Compound	Space group	Functional	Result	expt.
rhombohedral dirhodium trisulfide	R-3c, no. 167	HSE06	calculated band gap 1.2 eV	Rh2S3 (orthorhombic, Pbcn): band gap 0.8 eV (thermal gap)
monoclinic UK<sub>3</sub>Se<sub>4</sub>	P2/c, no. 13	r²SCAN+rVV10	closest U–Se contact distance 2.69 Å; closest K–Se contact distance 3.16 Å	-
tetragonal Pt<sub>2</sub>TaTi<sub>5</sub>	P-4m2, no. 115	r2SCAN	EFG tensor eigenvalue V<sub>zz</sub> for Ta 31.8 ×10²¹ V/m²; Ta quadrupolar asymmetry parameter η<sub>Q</sub> 0.00; Ta NQCC (absolute value) 2438 MHz; highest NQR transition frequency for Ta 522 MHz	-
rhombohedral TaPa<sub>3</sub>K<sub>4</sub>N<sub>8</sub>	R-3m, no. 166	r2SCAN	electron effective mass 4.00 m0	-